Crystal, Case, Theory, Zero-point vibrational energy (ZPVE) [eV]
gaseous MgCpPh⁻, "doublet, anion of: (cyclopentadienyl)(phenyl)magnesium", ωB97X-D3(BJ), 4.713
gaseous PtMe2(PMe3), name: dimethyl(trimethylphosphine)platinum, ωB97X-D3(BJ), 5.116
gaseous Mo(CO)5(py)⁺, "doublet, cation of: pentacarbonyl(pyridine)molybdenum", ωB97X-D3(BJ), 3.616
gaseous RuH(iPr-amd)(CO)2⁺, "doublet, cation of: dicarbonyl(N,N'-diisopropylacetamidinato)hydridoruthenium", ωB97X-D3(BJ), 7.419
gaseous CrO2(NEtMe)2⁺, "doublet, cation of: bis(ethylmethylamido)dioxochromium", ωB97X-D3(BJ), 6.234
gaseous LaCl2(NiPr2), name: dichloro(diisopropylamido)lanthanum, ωB97X-D3(BJ), 5.352